| Compound | Symmetry | Case | Theory | Remark | Result |
|---|---|---|---|---|---|
| H-covered Si(110) | - | reaction Ge2H6(g) + H* → GeH3* + GeH4(g) (exchange with a surface group; the molecule's Ge atom gives one of its own H atoms to the leaving group, and takes the surface's) at a surface Si atom, 1.25 nm² cell | transition-state theory on ωB97M-V//r2SCAN+rVV10 with a CCSD(T) cluster correction | not checked against measurements; a lower path may exist | log10 of the number of barrier crossings per second per free site from the gas at 1 Torr, 400 °C -7.2; log10 of the number of barrier crossings per second per free site from the gas at 1 Torr, 600 °C -4.7; log10 of the number of barrier crossings per second per free site from the gas at 1 Torr, 800 °C -3.1; log10 of the number of barrier crossings per second per free site from the gas at 1 Torr, 1000 °C -2.0; log10(k/s⁻¹) from the adsorbed state at 400 °C 1.1; log10(k/s⁻¹) from the adsorbed state at 600 °C 3.9 |
| the reaction CH3NH2* → CH3NH* + H* on Ir(111) | - | - | RPBE//rev-vdW-DF2 | - | activation barrier relative to the adsorbed reactant 1.28 eV; transition-state energy relative to the gas-phase reactant 0.53 eV |
| bare Mo(110) slab | - | surface Mo atom (bonded to 10 Mo, and to Hf of the adsorbate; 0.1 Å above the adsorbate-free surface's top heavy atom) beside intact adsorbed HfCp2Me2, adsorbate coverage of 0.89 per nm² | PBEsol ΔSCF on r2SCAN+rVV10 geometries | its lab check passed, but had no case like this; partly dissociated, with a bond stretched by over 18%; at best metastable, as a reacted form is lower | EB(Mo 3d5/2) (EF = 0, calibrated to one experimental line) 227.75 eV; molybdenum 3d5/2 core-electron binding energy shift (ΔCEBE) from the same level in the substrate -0.14 eV |
| As DB (AsGaIn back-bonded) near Al2O3/In0.5Ga0.5As(001) with As termination | - | 1.4 Å into the In0.5Ga0.5As from interface 2, the lower As-terminated (001) face of In0.5Ga0.5As against Al2O3, total charge 0, reaction: among the atoms of As• + H2O, a step that breaks O-H and forms As-H | LC-ωPBE + transition-state theory with a kT/h prefactor | one path at one site in one model; a more direct path may be much lower; not checked against measurements | log10 of the ZPE-corrected reverse rate constant in s⁻¹ at 125 °C 8.3; log10 of the ZPE-corrected reverse rate constant in s⁻¹ at 400 °C 10.4 |
| amorphous MoO3 with 4.1 OH per nm² (a model of molybdenum's native oxide) | - | reaction [C2H3O2]* + HfCl4 → Cl* + [C2H3O2]HfCl3* at a full inhibitor layer of acetic acid (bound by AcOH + OH* → C2H3O2* + H2O; 4.1 per nm²), 1.46 nm² cell | ωB97M-V//r2SCAN+rVV10 | not checked against measurements; a surface atom is drawn up, over an unknown barrier; in the adsorbed product the ligand only bridges to the surface; one patch of a glass that a learned potential made; other bonds change too; the reference layer relaxed to a lower form | ΔEr for forming the adsorbed products from the non-interacting reactants -1.00 eV |
| polar Pca2₁ HfO2 with cation-site fractions of 6.25% La and 6.25% Ta | - | σ = 0, single SQS configuration, Hf28La2Ta2O64 | PBEsol | - | mean static relative permittivity at constant strain 24.2; clamped static relative permittivity along a (long axis) 21.5; clamped static relative permittivity along b 27.0; static dielectric constant parallel to the polarization axis c at constant strain 24.2 |
| ZB gallium(III) arsenide | - | N–vacancy complex (N_{As}–v_{As}), charge 0, spin 1/2, about C1 symmetry, nucleus: Ga with 4 As at 2.45 to 2.46 Å, 4.09 Å from the atom with the most spin | HSE06 | this charge is never the stable one; the isotropic part lacks core polarization | A_iso(⁶⁹Ga) 87.8 MHz; anisotropic part (A∥ − a_iso)/2 of the ⁶⁹Ga hyperfine interaction 4.99 MHz |
| Al-O bond breaking by OH⁻(aq) in Al2O3 modeled as an Al(OH)2(H2O)-OAl(OH)2(H2O) cluster | - | extra explicit H2O: 3, etchant: 1 mol/L, reaction type: hydrolysis | PBE0-D3(BJ)/SMD//B3LYP-D4 | this method missed its lab check; the metal has fewer neighbors than in many solids, so may react far more easily than its film; the metal may hold too few waters; ωB97M-V's barriers on metals are below measured ones; forms with a further bridge, which can be much lower, were left out | activation free energy at 25 °C (largest rise from the reactants or any earlier minimum) 30.9 kJ mol⁻¹; log10 of the pseudo-first-order Eyring rate constant per bond in s⁻¹ at 25 °C and 1 mol/L etchant 7.4 |
| electron-attachment-induced dissociation of gaseous SiBr into Si⁻ and a neutral bromine atom | - | - | r2SCAN-D4//ωB97X-D3(BJ) | not checked against measurements | 0 K thermochemical limit for the reaction 2.32 eV |
| antipolar orthorhombic (Pbca) Hf0.5Zr0.5O2 with Gd on 6.25% of the cation sites and compensating vacancies on 1.56% of the O sites | - | clamped to the polar phase's (111) plane at 0% biaxial strain, in its own lowest orientation, one quasi-random Hf15Zr15Gd2O63 cell | LDA | not checked against measurements; 4f levels left out | theoretical band gap Eg (counting any defect levels) 3.48 eV |
| moly disilicide | I4/mmm | anti-site disordering, chemical long-range order 0.76 on a scale from 0 for random to 1 for ordered | PBEsol | - | rms displacement u_rms of atoms from their lattice sites 0.28 Å; largest principal strain against the perfect crystal at equal volume (in any cell, uncertain by up to 2 points) 2.0 % |
| In2O3 with an amorphous structure | - | In atom (bonded to 5 O; 3.25 Å from the defect) at interstitial H (charge +1; as a hydroxyl; nearest metals In at 2.6 Å, In at 2.6 Å, In at 2.7 Å, In at 3.1 Å and In at 3.3 Å) | r2SCAN | not checked against measurements; a learned potential made the glass; without the cell's charged background, about 0.2 eV higher per unit of positive charge; with the core hole its sign may differ | initial-state In 1s core-level binding energy shift relative to the In average in the defect-free film 0.26 eV; initial-state In 1s core-level shift (CLS) from the same atom's binding energy in the pristine structure 0.08 eV |
| ZnInGaO4 | R3m | Co on In's site, ordered model, neutral, 1e20 defects/cm³, averaged over directions | PBEsol (partly with r2SCAN force constants) + T-matrix and Boltzmann transport | the same calculation in r2SCAN missed its lab check; the real, disordered material conducts heat much less well; probably a little high, from the phonon mesh | phonon thermal conductivity degradation (T = 300 K) 7.5 %; excess thermal resistivity at room temperature 3.5 m K/kW |
| hafnium mononitride | Fm-3m | neutral N vacancy defect (v_{N}), chemical-potential range limited by precipitation of the pure elements or by vacancies forming spontaneously, without other compounds as competing phases | optB86b-vdW on r2SCAN geometries | not checked against measurements | E_f (Hf-rich) 0.00 eV; E_f (N-rich) 1.66 eV |
| gaseous InCl2(PH3)⁻ | - | singlet, anion of: dichloro(phosphine)indium | ωB97X-D3(BJ) | - | E_ZPE 0.750 eV; harmonic wavenumber of the lowest-frequency vibration 41 cm-1; maximum harmonic vibrational wavenumber 2526 cm-1 |
| tetragonal (P42/nmc) ZrO2 with Ce on 6.25% of the cation sites, with the dopants filling adjacent cation planes in turn, normal to the polar phase's b axis | - | stress-free, Zr30Ce2O64 cell | r2SCAN+rVV10 | not checked against measurements | mean high-frequency relative permittivity 5.23 |
| elementary step *Al(acac) → *Al + *acac over Ru(0001) | - | acac: acetylacetonate | optB88-vdW//rev-vdW-DF2 | the same calculation in rev-vdW-DF2 missed its lab check; DFT didn't follow the whole path | activation barrier relative to the adsorbed reactant 1.24 eV |
| Rh | Fm-3m | interstitial S | LAK + defect scattering theory | - | residual resistivity increase per at.% of defects, dilute limit 3.80 μΩ cm per at.% |
| dimerized (100) surface of Si0.5Ge0.5 with (2×1) periodicity and one hydrogen atom adsorbed on each dimer atom | - | surface Si atom (bonded to H, Si and Ge, and to Si of the adsorbate; 0.1 Å above the adsorbate-free surface's top heavy atom) beside reacted SiCl2 (inserted into a surface Ge-Si bond), adsorbate coverage of 0.82 per nm² | r2SCAN ΔSCF on r2SCAN+rVV10 geometries | its lab check passed, but had no case like this; one random arrangement of the alloy; other products may be lower | Si 2p3/2 core-level binding energy (CLBE, from the surface's pre-adsorption vacuum level, aligned to one measured peak) 104.14 eV; silicon 2p3/2 core-electron binding energy shift (ΔCEBE) from the same level in the substrate 0.19 eV; initial-state term of ΔEB(Si 2p3/2) relative to the substrate line -0.16 eV; final-state contribution to the Si 2p3/2 core-level shift relative to the substrate peak 0.35 eV |
| a-InGaZnO (In:Ga:Zn = 2:2:1) | - | O atom (neighbours Zn at 1.91 Å (which has 4 O), In at 2.14 Å (6 O), In at 2.18 Å (5 O), In at 2.25 Å (6 O)), pristine structure from quench run 1 | r2SCAN | not checked against measurements; a learned potential made the glass | initial-state O 1s core-level binding energy shift relative to the O average in the defect-free film -0.42 eV |
| the aqueous cleavage of the Si-N bond of Si(NH2)2F-NHSiH3 (a cluster model of silicon nitride) by HF2⁻ | - | 1 further explicit water, etchant at 1 mol/L, an alternative to the lowest path found, associative path | PBE0-D3(BJ)/SMD//B3LYP-D4 | this method missed its lab check; with so few waters the separated reactants lie too high, so the etchant seems too reactive; ωB97M-V's Si-N barriers are far below those from measured etch rates | activation free energy at 25 °C (largest rise from the reactants or any earlier minimum) 50.0 kJ mol⁻¹ |
| amorphous InGaO_x (In/Ga = 1/1) | - | O atom (bonded to 2 In and 2 Ga; 2.85 Å from the defect) at an O vacancy (charge +2; the missing O was bonded to 2 In and 1 Ga; nearest metals In at 2.2 Å, In at 2.4 Å, Ga at 2.8 Å, Ga at 3.1 Å and Ga at 3.4 Å) | LAK on r2SCAN geometries | such values missed their lab check; a learned potential made the glass; includes a lasting rearrangement of the glass | nuclear quadrupole coupling constant C_Q of ¹⁷O 3.42 MHz |
| a-InGaZnO (In:Ga:Zn = 1:3:2) | - | O atom (bonded to 2 In, 1 Ga and 1 Zn; 3.31 Å from the defect) at an O vacancy (charge 0; the missing O was bonded to 2 In, 1 Ga and 1 Zn; nearest metals In at 1.4 Å, Ga at 1.6 Å, In at 2.5 Å, Zn at 2.6 Å and Ga at 3.7 Å) | HSE06 on r2SCAN geometries | such values missed their lab check; a learned potential made the glass | nuclear quadrupole coupling constant C_Q of ¹⁷O -1.65 MHz |
| the gas-phase ligand exchange SnCl4 + AlH(CH3)2 → SnHCl3 + Al(CH3)2Cl | - | - | PW6B95-D3(BJ)//ωB97X-D3(BJ) | not checked against measurements | ΔH_rxn at 298 K -103.0 kJ mol⁻¹ |
| W(110) (clean surface) | - | bis(ethylcyclopentadienyl)ruthenium adsorbed on a full inhibitor layer of acetylacetone (enol) (bound by Hacac → C5H7O2* + ½ H2; 2.7 per nm²), less one molecule per cell,, lateral cell area: 1.48 nm² | transition-state theory on r2SCAN+rVV10 | not checked against measurements; with estimated vibrations | Arrhenius activation energy of molecular desorption at 250 °C 1.83 eV; log10(ν_des / s⁻¹) for desorption of the intact molecule at 250 °C 18.7; log10(k_des/s⁻¹) for molecular desorption at 150 °C -3.1; log10(k_des/s⁻¹) for molecular desorption at 250 °C 1.1; log10(k_des/s⁻¹) for molecular desorption at 350 °C 3.9 |
| reaction Al(C2H5)2(Cp)* → Al(C2H5)2* + (Cp)* on Al-terminated RuAl(100) | - | - | harmonic transition-state theory on RPBE//rev-vdW-DF2 | - | log10 of the forward rate constant in s⁻¹ at 200 °C 9.2; log10 of the forward rate constant in s⁻¹ at 300 °C 9.9; log10 of the forward rate constant in s⁻¹ at 400 °C 10.5; log₁₀(k_−1/s⁻¹), reverse step, per site with θ = 1 for each reacting adsorbate, T = 300 °C 7.0; log10 of the reaction probability per gas-surface collision at 300 °C -8.1 |
| the gas-phase dissociative ionization e⁻ + SeCl(OEt) → Se(OEt)⁺ + Cl + 2 e⁻ | - | - | ωB97M-V//ωB97X-D3(BJ) | not checked against measurements | 0 K thermochemical limit for the reaction 11.20 eV |
| PH3 adsorbed on θ-CuAl2(001) with Al termination | - | - | rev-vdW-DF2 | this method missed its lab check on binding energies | harmonic free energy of adsorption at 10 Pa and 200 °C 0.58 eV; harmonic free energy of adsorption at 10 Pa and 300 °C 0.79 eV; harmonic free energy of adsorption at 10 Pa and 400 °C 1.00 eV |
| clean TiN(100) surface | - | reaction [C6H6N]* + Ru(EtCp)2 → EtCp* + [C6H6N]Ru(EtCp)* (Ru(EtCp)2 = bis(ethylcyclopentadienyl)ruthenium) at a full inhibitor layer of aniline (bound by aniline → C6H6N* + ½ H2; 4.5 per nm²), less one molecule per cell,, supercell area 1.78 nm², p_gas = 10 Pa | transition-state theory on optB88-vdW//r2SCAN+rVV10 | not checked against measurements; a lower path may exist; from a constrained structure, not a true saddle; its electronic state is in doubt; with estimated vibrations | Arrhenius Ea of the reaction from the adsorbed state at 250 °C 4.90 eV; log10(k/s⁻¹) from the adsorbed state at 250 °C -33.7 |
| hydroxylated monoclinic ZrO2(-111) facet bearing 4.5 bridging OH groups per square nanometer | - | reaction [C6H6N]* + Ru(EtCp)2 → EtCp* + [C6H6N]Ru(EtCp)* (Ru(EtCp)2 = bis(ethylcyclopentadienyl)ruthenium) at a full inhibitor layer of aniline (bound by aniline + OH* → C6H6N* + H2O; 2.3 per nm²), supercell area 1.33 nm², p_gas = 10 Pa | transition-state theory on r2SCAN+rVV10 | not checked against measurements; from a constrained structure, not a true saddle; the product can fall back, so it assumes a further step that takes 1 s; with estimated vibrations | log10 of the net rate per site in s⁻¹ at 150 °C, for this reaction in the absence of competing ones -26.0; log10 of the net rate per site in s⁻¹ at 250 °C, for this reaction in the absence of competing ones -23.9; log10 of the net rate per site in s⁻¹ at 350 °C, for this reaction in the absence of competing ones -22.4 |
| gas-phase negative ion formation via e⁻ + SnOI → SnI⁻ + O | - | - | PBE0-D3(BJ)//ωB97X-D3(BJ) | not checked against measurements | 0 K thermochemical limit for the reaction 1.80 eV |
| perovskite (SrTiO3)_8 containing 1 substitutional Ge at Ti positions | - | stress-free, space group R3, pseudocubic axes a ≤ b ≤ c, single domain at 0 K and fixed strain | PBEsol | the same calculation in r2SCAN+rVV10 missed its lab check; a very soft mode makes the permittivity uncertain along one axis; functionals disagree over twofold along one direction; functionals disagree on whether it's polar; the cell is polar, so this may be a frozen ferroelectric's response; its symmetry isn't settled; omits the quantum motion that keeps real SrTiO3 non-polar | mean static relative permittivity 1260; static dielectric constant along a 1260; static εr along b 1260; static dielectric constant along c 1260 |